Calculations on F on O's site next to a vacancy of O in α-quartz SiO2 (P3221) (net spin 1 μB at charge +2 and 0 μB at charge +1, in a metastable form at charge +2) with HISS (remark: one charge is never the lowest (negative U); the pair isn't bound at some charges) yield a mass-weighted displacement ΔQ between the charge states (+2/+1) of 4.53 amu^½ Å and a largest displacement of an atom between the charge states (+2/+1) of 0.50 Å.
Calculations on the aqueous conversion of [Sn(C6H4O7)(H2O)]²⁻ (seesaw, singlet, ligand bound by 1 alcohol O and 2 carboxyl O) to [Sn(C6H4O7)]²⁻ (trigonal pyramidal, singlet, ligand bound by 1 alcohol O and 2 carboxyl O) (balanced by liquid water; ligand, in any protonation state: citrate) with ωB97M-V/SMD//B3LYP-D4 with 12 explicit outer waters and a learned potential's vibrations (remark: not checked against measurements; unsure by about 10 kJ/mol) yield a standard Gibbs energy change at 25 °C of 33.0 kJ/mol.
With ωB97M-V//r²SCAN+rVV10, we obtain for the reaction OH* + tBuOH → OtBu* + H2O (surface group's replacement) on hydroxylated anatase TiO2(001) surface with a terminal OH density of 4.7 nm⁻² (surface cell area 1.28 nm²) (remark: not checked against measurements) an activation barrier (from the adsorbed state) of 0.32 eV, a transition-state energy (relative to the separated reactants) of -0.51 eV, a reverse barrier (from the adsorbed products) of 0.24 eV and an overall barrier (largest rise from any state to a later one, desorption included) of 0.45 eV.
Calculations on perovskite-phase SrZrO3 with 1 scandium and 1 tantalum co-substituted for zirconium in every 8 formula units (lowest-energy configuration located, stress-free, space-group symmetry P-1, apc ≤ bpc ≤ cpc, clamped single domain at 0 K) with PBEsol (remark: the same calculation in r2SCAN+rVV10 missed its lab check; its force constants are noisier than usual) yield a mean static permittivity of 38.8, a static permittivity along a of 38.5, a static permittivity along b of 38.8 and a static permittivity along c of 39.2.
Calculations on random substitution of iridium by silver in iridium (Fm-3m, No. 225) (concentration of 2.9 per 100 host sites) with r²SCAN on PBEsol geometries yield a density of states at the Fermi level of 0.86 states/(eV atom).
With r2SCAN, we obtain for an O atom (bonded to 3 In and 1 Zn; 3.96 Å from the defect) at interstitial H (charge -1; as H on metal; nearest metals In at 1.9 Å, In at 1.9 Å, In at 2.5 Å, In at 3.1 Å and In at 3.4 Å) in In-Zn-O in the amorphous phase (In:Zn at. ratio 2:1) (remark: such values missed their lab check; a learned potential made the glass; the structure isn't a minimum in HSE06; usually not the lowest form at this charge; includes a lasting rearrangement of the glass; the sign means little, as η is near 1) a quadrupole coupling C_Q of ¹⁷O of -1.56 MHz and a field-gradient asymmetry η of 0.98.
With r²SCAN+rVV10, we obtain for initially bare α-Al2O3(1-102), after replacing 8.2 O per nm² by S (surface unit cell of 1.22 nm²) (remark: a rebuilt layer, which a real surface needn't reach) a number of broken back bonds in the cell of 23.
With optB88-vdW//rev-vdW-DF2, we obtain for SiH2Cl adsorbed on the Si-terminated Mo3Si(110) surface precovered with 8.9 Si atoms/nm² (1.35 nm² surface supercell) (remark: the same calculation in rev-vdW-DF2 missed its lab check on clean surfaces) a formation energy (against SiH4(g), HCl(g) and H2(g)) of -1.60 eV and a change in adsorption energy from the clean surface (positive if weaker) of 0.33 eV.